Calculated properties

| Crystal | Case | Functional | Remark | Result |
|---|---|---|---|---|
| amorphous In-Ga-Zn oxide (In:Ga:Zn = 2:1:2) | O atom (bonded to 2 In and 1 Zn at 2.01 to 2.06 Å), defect-free, quenched sample 6 | DFT (r2SCAN) | such values missed their lab check; a learned potential made the glass | quadrupole coupling C_Q of ¹⁷O 3.74 MHz; field-gradient asymmetry η 0.61 |
| Si-O bond cleavage of cluster Si(CF₃)(OH)₂-OSiH₃ (modelling a low-k film or a silane monolayer) by aqueous HF | microsolvated by 3 extra waters, 1 mol/L etchant, associative route | B3LYP-D4/C-PCM | this method missed its lab check | Gibbs energy rise at 25 °C (between the two points that set ωB97M-V's barrier) 37.1 kJ/mol |